r2SCAN+rVV10 predicts that YInTa2O8 (P2) has a calculated band gap of 4.17 eV.